Simulation summary

ZnO, interstitial Li atom, charge +1, atom: Li with 3 O at 1.92 Å and 6 Zn at 2.40 to 2.48 Å, part of the defect; HSE06 ΔSCF on r2SCAN geometries (remark: such values missed their lab check, which had only other elements); Li 1s BE shift referenced to the lithium-on-zinc defect with charge -1 2.71 eV
organosilicate glass (SiCOH) with one methyl group to three Si (modelled as Si30C10O55H30), reaction Si-O + HF → Si-F + H-O of one molecule with one Si-O bond, at one 1.62 Å bond picked as typical, with the attacked Si bonded to 4 O, and the leaving O to 2 Si at an angle of 132° to the bond, in the product; r2SCAN+rVV10 (remark: the glass is a bond-switching model); leaving-group distance d(Si–O_lg) at the attacked Si 3.40 Å; Si–F distance (attacked atom to the molecule's F) 1.58 Å; interatomic distance between the reacting molecule's F and the migrating H 3.32 Å; distance d(O–H) between the leaving and transferred atoms 0.97 Å
polar Pca2₁ phase of Hf0.5Zr0.5O2 with 6.25 cat.% Sc and compensating vacancies on 1.56% of O sites, film orientation (111), -1% biaxial strain, single quasi-random Hf15Zr15Sc2O63 supercell, lowest unconstrained path located for switching 32 formula units; r²SCAN (remark: not checked against measurements); switching barrier E_b 26.6 meV per formula unit
homogeneous gas reaction in which SiCl(CH3)3 and AlH3 swap ligands to yield SiH(CH3)3 and AlH2Cl; PBE0-D3(BJ)//ωB97X-D3(BJ) (remark: not checked against measurements); ΔH_rxn at 298 K -48.0 kJ mol⁻¹